Ga2ScIn3N6 (space group C2) / r2SCAN / hole effective mass mh* harmonically averaged over directions 0.617 m₀
Ge2BiAlS5 (space group P3m1) / LDA / hole effective mass mh* harmonically averaged over directions 0.811 m₀
MgZn3O4 (space group P3m1), -3.6% biaxial strain in the (0001) plane / PBEsol / hole effective mass mh* harmonically averaged over directions 0.644 m₀ / strain energy per atom 21.89 meV/atom / mean in-plane normal stress in the tension-positive convention -8.254 GPa
SnO, 2D form, +1.2% uniaxial strain along a shortest lattice vector / r2SCAN (remark: doubtful) / hole effective mass mh* harmonically averaged over directions 4.667 m₀
Cd5S4Se (space group Cm), +1% biaxial strain in the (010) plane / PBEsol / hole effective mass mh* harmonically averaged over directions 0.248 m₀ / strain energy per atom 1.147 meV/atom / mean in-plane normal stress in the tension-positive convention 0.878 GPa
Al2NP (space group P-6m2) / r2SCAN+rVV10 / hole effective mass mh* harmonically averaged over directions 1.320 m₀
Ga3AlN4 (space group Cm) / WC / hole effective mass mh* harmonically averaged over directions 0.481 m₀
GaAlO3 (space group R3m), +2% biaxial strain in the (0001) plane / TPSS / hole effective mass mh* harmonically averaged over directions 0.711 m₀ / strain energy per atom 11.13 meV/atom / mean in-plane normal stress in the tension-positive convention 9.155 GPa